Computed values

According to optB88-vdW//rev-vdW-DF2, the cleavage of CH₃OH* into CH₃O* and H* on the (101̄5) face of ruthenium predosed with 1.2 chd per square nanometre (1.69 nm² cell, chd: 1,3-cyclohexadiene) (remark: the same calculation in rev-vdW-DF2 missed its lab check on clean surfaces' barriers) has an activation barrier from the adsorbed reactant of 0.59 eV and a reverse activation barrier from the separately adsorbed products of 1.47 eV.
At the rev-vdW-DF2 level, the reaction Cu(P(CH3)3)(acac)* → Cu(CH3C(O)CHC(CH2)O)(P(CH3)3)* + H* on Al-terminated θ-CuAl2(001) precovered with 1.6 acac per nm² (1.83 nm² cell, acac: acetylacetonate) (remark: this method missed its lab check on clean surfaces' barriers; the surface itself rearranges; an adsorbed state may be short-lived; it may split as it lands) shows an activation barrier from the adsorbed reactant of 1.67 eV.
At the r2SCAN+rVV10//rev-vdW-DF2 level, the reaction Hf(MeCp)2* → Hf(cyclo[C(CH2)CHCHCHCH])(MeCp)* + H* on Si-terminated HfSi(210) (axes b < c < a) (remark: the same calculation in rev-vdW-DF2 missed its lab check; the barrier may be too low, as DFT didn't follow the whole path) shows an activation barrier from the adsorbed reactant of 1.02 eV.
At the optB88-vdW//rev-vdW-DF2 level, the splitting of surface-bound Al(C₂H₅)(acac) into Al(C₂H₅) and acac adsorbates on the RuAl(110) surface terminated by aluminum and ruthenium (acac: acetylacetonate) (remark: the same calculation in rev-vdW-DF2 missed its lab check; DFT didn't follow the whole path) shows an activation barrier from the adsorbed reactant of 0.84 eV.
At the RPBE//rev-vdW-DF2 level, Al(CH₃)₂Cl* → Al(CH₃)Cl* + CH₃* on CH₂CHCH₂-precovered (3.0 nm⁻²) Al/Rh-terminated RhAl(110) (periodic surface cell of 1.01 square nanometres) (remark: the barrier may be too high, as the path starts above the reactants' lowest state) shows an activation barrier from the adsorbed reactant of 0.65 eV, an energy of the transition state relative to the gas-phase reactant of 0.70 eV and an energy of the transition state less that on the clean surface, both relative to the gas of 1.24 eV.
According to optB88-vdW//rev-vdW-DF2, the reaction HCOOH* → COOH* + H* on Rh(111) precovered with 1.9 (Cp) per nm² (1.57 nm² cell) (remark: the same calculation in rev-vdW-DF2 missed its lab check on clean surfaces' barriers; an adsorbed state may be short-lived) has an activation barrier from the adsorbed reactant of 0.46 eV.
According to r2SCAN+rVV10//rev-vdW-DF2, the reaction Ni(CH2CHCH2)(Cp)* → Ni(CH2CHCH)(Cp)* + H* on Si-terminated NiSi2(111) precovered with 5.2 CH3 per nm² (periodic surface cell of 1.15 square nanometres) (remark: the same calculation in rev-vdW-DF2 missed its lab check on clean surfaces' barriers) has an activation barrier from the adsorbed reactant of 1.31 eV and an energy of the transition state relative to the gas-phase reactant of 0.40 eV.
According to optB88-vdW//rev-vdW-DF2, Br loss from MoBr₃* to give MoBr₂* and Br* on the Si-terminated (110) facet of Mo₃Si already carrying 17.7 Si adatoms per nm² (periodic surface cell of 1.35 square nanometres) (remark: the same calculation in rev-vdW-DF2 missed its lab check on clean surfaces' barriers; the surface itself rearranges; an adsorbed state may be short-lived; the search may have missed a lower arrangement of the layer) has an activation barrier from the adsorbed reactant of 0.14 eV.
According to rev-vdW-DF2, the reaction cyclo[CH(SiCl2)CHCHCHCH]* → cyclo[CH(SiCl)CHCHCHCH]* + Cl* on Si/Ti-terminated Ti5Si3(0001) (remark: this method missed its lab check; the program warned about an electronic state; the path may rise further; only an estimate, as no saddle converged; the top lies below the separated reactants or products) has an activation barrier from the adsorbed reactant of -0.08 eV.
At the optB88-vdW//rev-vdW-DF2 level, the decomposition of Ni(CO)₄* to Ni(CO)₃* + CO* on the (111) face of NiSi terminated by both nickel and silicon and carrying 7.8 Ni adatoms per square nanometer (periodic surface cell of 1.16 square nanometres) (remark: the same calculation in rev-vdW-DF2 missed its lab check on clean surfaces' barriers; an adsorbed state may be short-lived; it may split as it lands; the saddle is mainly another motion than the bond's breaking) shows an activation barrier from the adsorbed reactant of 0.04 eV.
At the rev-vdW-DF2 level, the elementary step AlH(CH₃)₂* → AlH(CH₃)* + CH₃* over the Al termination of Al₃Ta(110) in the presence of preadsorbed bromine (7.2 atoms/nm²) (periodic surface cell of 1.4 square nanometres) (remark: this method missed its lab check on clean surfaces' barriers; the surface itself rearranges; the layer rearranges into a lower form than its reference; the layer has a lower arrangement that the search missed; counts from the reactant's rearranged layer; the top may be too high, as its layer is in a higher form than the reactant's; may include a further rebuilding of the surface) shows an activation barrier from the adsorbed reactant of 0.61 eV.
According to optB88-vdW//rev-vdW-DF2, Hf(NH)Br(a) → HfBr(a) + NH(a), HfN(100), Hf/N termination (remark: the same calculation in rev-vdW-DF2 missed its lab check) has an activation barrier from the adsorbed reactant of 2.67 eV.
At the optB88-vdW//rev-vdW-DF2 level, the reaction Al(dmap)I* → AlI* + dmap* on Al-terminated NiAl(100) (dmap: 1-dimethylamino-2-propoxide) (remark: the same calculation in rev-vdW-DF2 missed its lab check; the barrier may be far too high, as the path may not begin at the reactant's lowest pose; DFT didn't follow the whole path) shows an activation barrier from the adsorbed reactant of 0.69 eV.
According to r2SCAN+rVV10//rev-vdW-DF2, the loss of one O atom from adsorbed CF₃C(O)O to the Ir(100) surface, leaving CF₃CO* and O* (remark: the same calculation in rev-vdW-DF2 missed its lab check) has an activation barrier from the adsorbed reactant of 0.50 eV.
At the RPBE//rev-vdW-DF2 level, the reaction SiH2I2* → SiH2I* + I* on Si-terminated CoSi2(111) precovered with 2.7 Me-amd per nm² (1.49 nm² cell, Me-amd: N,N'-dimethylacetamidinate) (remark: the layer has a lower arrangement that the search missed; the barrier may be too low, as DFT didn't follow the whole path; the reactant is unbound in this method, so this means little) shows an activation barrier from the adsorbed reactant of 0.97 eV.
According to RPBE//rev-vdW-DF2, the reaction SiH3CH3* → SiH2CH3* + H* on Ru/Si-terminated CsCl-type RuSi(110) precovered with 14.4 Si per nm² (0.97 nm² cell) (remark: the reactant is unbound in this method, so this means little) has an activation barrier from the adsorbed reactant of 0.98 eV.
At the RPBE//rev-vdW-DF2 level, the reaction AlHBr* → AlBr* + H* on Al-terminated D023-ZrAl3(110) shows an activation barrier from the adsorbed reactant of 0.26 eV.
At the optB88-vdW//rev-vdW-DF2 level, the reaction ScCp3* → ScCp2* + (Cp)* on Al/Sc-terminated Al3Sc(111) precovered with 2.5 (Cp) per nm² (2.03 nm² cell) (remark: the same calculation in rev-vdW-DF2 missed its lab check on clean surfaces' barriers; the surface itself rearranges; an adsorbed state may be short-lived; only an estimate, as no saddle converged) shows an activation barrier from the adsorbed reactant of 0.76 eV.
At the optB88-vdW//rev-vdW-DF2 level, the decomposition SiBr₃N(CH₃)₂* → N(CH₃)₂* + SiBr₃* on MoSi₂(110) (tetragonal, Mo/Si-terminated) (remark: the same calculation in rev-vdW-DF2 missed its lab check; an adsorbate has partly split; only an estimate, as no saddle converged) shows an activation barrier from the adsorbed reactant of 1.01 eV.
According to rev-vdW-DF2, the reaction Al(CH2CHCH2)(CH3)2* → Al(CH3)2* + CH2CHCH2* on Al-terminated Ni2Al3(10-11) (remark: this method missed its lab check) has an activation barrier from the adsorbed reactant of 0.14 eV and an energy of the transition state relative to the gas-phase reactant of -2.09 eV.
According to optB88-vdW//rev-vdW-DF2, the reaction cyclo[CH2CH2CH2CHCH]* → cyclo[CH2CH2CHCHCH]* + H* on Pt(111) (remark: the same calculation in rev-vdW-DF2 missed its lab check) has an activation barrier from the adsorbed reactant of 0.86 eV and an energy of the transition state relative to the gas-phase reactant of -0.83 eV.
According to optB88-vdW//rev-vdW-DF2, Mo(PF₃)₅* → Mo(PF₃)₄* + PF₃* on the Mo/N-terminated β-Mo₂N(001) surface (remark: the same calculation in rev-vdW-DF2 missed its lab check; the path may rise further; a lower path, on which other bonds change too, may exist; only an estimate, as no saddle converged) has an activation barrier from the adsorbed reactant of 0.60 eV.
According to r2SCAN+rVV10//rev-vdW-DF2, the elementary step Si₂Cl₆* → SiCl₂SiCl₃* + Cl* on the Co/Si-terminated CoSi(100) surface precovered by 2.6 acac nm⁻² (1.56 nm² cell, acac: acetylacetonate) (remark: the same calculation in rev-vdW-DF2 missed its lab check on clean surfaces' barriers; getting through the layer probably has a higher barrier; the slab's lower magnetic state isn't used) has an activation barrier from the adsorbed reactant of 0.83 eV and an energy of the transition state relative to the gas-phase reactant of 0.28 eV.
At the RPBE//rev-vdW-DF2 level, the surface step SiF₂CH₃* → CH₃* + SiF₂* on silicon/titanium-terminated C54-TiSi₂(131), cell axes a < b < c shows an activation barrier from the adsorbed reactant of 0.76 eV.